CrLaN2 in P3_121 was studied in MACE-MPA-0 (machine-learned potential), where its shear modulus (Hill average) equals 52.79 GPa, its Young's modulus (Hill average) equals 140.8 GPa, its elastic constant C11 equals 195.2 GPa, its elastic constant C12 equals 114.5 GPa, its elastic constant C13 equals 103.8 GPa and its elastic constant C33 equals 235.6 GPa.
Within r2SCAN+rVV10+SOC, C5RuSe5 in C2/c (at 2 GPa) is found to have a hole mass (harmonic mean over directions) of 0.954 m_e.
ThCs2Br6 in Fm-3m (on the lattice of Cs2ThI6) was studied in DD-RSH-CAM, where its calculated smallest direct gap equals 7.493 eV.
Within r2SCAN+SOC, Pd2BaSi2 in P4/nmm is found to have a density of states within about 0.2 eV of the Fermi level of 0.509 states/eV per atom.
Within DFT-PBEsol, CuLuSb2 in P4/nmm is found to have a density of states within about 0.2 eV of the Fermi level of 0.307 states/eV per atom.
Within DFT-PBEsol, 6H-carborundum is found to have a bulk modulus of 222 GPa. When it is measured, the bulk modulus is 230.2 GPa (6H, pressure derivative fixed at 4, XRD).
Within RPA@PBEsol, Ga2MnMo3C2 in P3m1 (remark: doubtful: it includes the strain energy of another functional's geometry) is found to have a formation energy of -0.16 eV/atom.
Within WC, CoMoZr4 in I422 (on the lattice of Zr4FeCo) is found to have a density of states within about 0.2 eV of the Fermi level of 1.179 states/eV per atom.
Within DFT-r2SCAN, ordered Mg0.2Cd0.4Zn0.4O in P1 is found to have a formation energy of -1.69 eV/atom.
Within MS-PBEl, Ba3SrRh2O8 in P-3m1 is found to have a magnetic moment of 0.14 μB/atom.
ZnSnGe2O6 in R3 was studied in HSE06+BSE, where its reflectance at 589 nm equals 12.93 % and its refractive index at 589 nm equals 2.123.
Within r2SCAN+D3(BJ), BrF5 (bromine(V) fluoride) in Cmc2_1 (remark: doubtful: two programs disagree under rev-vdW-DF2) is found to have a volume of 14.3 Å³/atom.